DFT results

formula, symmetry, case, experiment, method, remark, result
InGa3Se3S, -, "zinc dopant on a gallium site (next to 1 In, 1 S and 2 Se) in a sheet, 1 out of 12", -, DFT (LDA), doubtful, work function φ 5.7 eV
Hf4AuGeN2, "P-6m2, #187", "gallium dopant on a gold site, 1 out of 4", -, hybrid DFT (HSE06), doubtful, density of states within about 0.4 eV of the Fermi energy 0.310 states/eV per atom
NaPoSe2, "I4_1/amd, #141", "(101) surface, 10.7 Å thick film", -, r²SCAN+SOC, -, density of states within about 0.2 eV of the Fermi energy 0.202 states/eV per atom
HfGaAl, "P4/nmm, #129", "(100) surface, 7.7 Å thick film", -, DFT (r2SCAN), -, ⟨dNN⟩ 2.678 Å; distance between the top and bottom atomic planes of the slab 6.216 Å; minimum interatomic distance 2.642 Å
ordered Ta0.25Nb0.75W2, "Cm, #8", -, -, DFT (PBEsol), -, formation enthalpy -0.1 eV per atom
K2Po, Fm-3m, "(111) surface, 4.8 Å film", -, HSE12, -, theoretical energy gap 2.5 eV
CaY2Pd, P4/mmm, "neutral Ca vacancy, 32-atom cell, from the pure elements", -, optB88-vdW, doubtful: it includes the strain energy of another functional's geometry, energy of formation 1.1 eV
Ti3Se4, "P6_3/m, #176", "aluminum dopant on a titanium site, 1 out of 12", -, hybrid DFT (HSE06), -, density of states within about 0.4 eV of the Fermi energy 0.382 states/eV per atom
TiNbAlN, "P-6m2, #187", "neutral titanium vacancy, vs. pure elements, 32 atoms/cell", -, PET-OMat-S (machine-learned potential), -, energy of formation 3.0 eV
Ag8Sn, "I4/mmm, #139", "copper dopant on a silver site (next to 10 Ag and 2 Sn), 1 out of 24", -, DFT (r2SCAN), -, density of states within about 0.4 eV of the Fermi energy 0.263 states/eV per atom
La4Si2Sb, "I-42d, #122", "nickel dopant on a silicon site, 1 out of 8", -, SevenNet-0 (machine-learned potential), -, energy of substitution 1.4 eV
Pd2NiSn, P4/mmm, -, -, DFT (PBEsol), "doubtful: the average over energy may be far from the value at the Fermi level itself, and can even change the other way", density of states within about 0.4 eV of the Fermi energy 0.662 states/eV per atom
ScPdP, "P31m, #157", -, -, r²SCAN+D3(BJ), -, density of states within about 0.4 eV of the Fermi energy 0.208 states/eV per atom
RuPt2, "I4/mmm, #139", "neutral hydrogen in an interstitial position, Ru-rich case, periodic cell with 27 atoms", -, SevenNet-l3i5 (machine-learned potential), -, energy of formation 0.9 eV
MgPdCuO4, Imma, "neutral Pd vacancy, 28-atom cell", -, DFT (PBEsol), "doubtful: the moment doesn't fit the electron count, so bands are partly filled on this k-mesh", cell spin magnetic moment 6.934 Bohr magnetons; largest on-site spin moment 0.766 Bohr magnetons
Ta2Co3Sn, P63/mmc, -, -, DFT (r2SCAN), -, a 4.980 Å; unit cell dimension c 7.813 Å; crystallographic density Dx 13.01 g/cm³; ⟨dNN⟩ 2.506 Å; minimum interatomic distance 2.320 Å
Pd5Ag7, "C2/m, #12", -, -, DFT (r2SCAN), -, density of states within about 0.4 eV of the Fermi energy 0.393 states/eV per atom
Y3PtPd2In3, "P31m, #157", -, -, DFT (r2SCAN), -, a 7.653 Å; unit cell dimension c 3.868 Å
Y3Pt2Zn9, C2/m, "neutral Pt-on-Zn antisite (5-fold site), 28-atom cell, from the pure elements", -, MACE-MPA-0 (machine-learned potential), -, energy of formation -1.2 eV
KTlS, "P2_1/m, #11", "(100) surface, 5.6 Å thick film", -, hybrid DFT (HSE06), -, surface energy per unit area 0.2 J/m2
chalcopyrite MgSiP2, -, "rhenium dopant on a magnesium site, 1 out of 16", -, DFT (r2SCAN), -, a 5.675 Å; unit cell dimension c 10.30 Å; average distance from the impurity site to the 4 nearest atoms 2.325 Å; relative variation of the volume per atom -0.606 %
MoFe2B4, "Immm, #71", "(001) surface, 12.5 Å thick film", -, DFT (PBEsol), -, work function φ 4.7 eV
CsNa2H2F, "Immm, #71", -, -, PET-MAD-S 1.6 (machine-learned potential), doubtful: it relaxed to a cell whose proportions differ from the given one's by over 8%, lowest optical phonon frequency at Γ (imaginary shown as negative) 81.65 cm⁻¹
AgSbSe, Pnma, "(010) surface, 6.4 Å film", -, MS-B86bl, -, VBM depth below vacuum 4.9 eV
Nb10Mo, "C2/m, #12", "(001) surface, 18.5 Å thick film", -, r²SCAN+SOC, -, work function φ 3.8 eV
Ru5Co3, "P3m1, #156", "(11-20) surface, 6.6 Å thick film", -, DFT (r2SCAN), doubtful, work function φ 4.4 eV
YScN2, "Pmmm, #47", "neutral scandium vacancy (site 2 of 2), supercell size: 24 atoms", -, DFT (PBEsol), doubtful, cell spin magnetic moment 0.240 Bohr magnetons; largest on-site spin moment 0.033 Bohr magnetons
SrPbZr3O8, Cm, -, -, DFT (r2SCAN), doubtful, harmonic mean of the directional hole effective masses 1.460 m₀
CaMgSbI, -, "silver dopant on a calcium site in a sheet, 1 out of 8", -, HLE17, doubtful, work function φ 7.3 eV
TaW3S2Se6, "P-6m2, #187", "antimony dopant on a selenium site (site 1 of 3), 1 out of 18", -, r²SCAN+D3(BJ), -, density of states within about 0.4 eV of the Fermi energy 0.198 states/eV per atom
rutile TiO2, -, "(110) surface, 13.0 Å thick film", "TiO2 (rutile, P42/mnm): electron affinity 4 eV (single crystal, vacuum-reduced n-type, derived using Au work function 4.9 eV, Au Schottky barrier height)", SCAN, -, E_vac − E_CBM 5.3 eV
Mg3Hf3Zr, P63/m, "(0001) surface, 12.3 Å film", -, DFT (PBEsol), -, surface energy per unit area 1.4 J/m2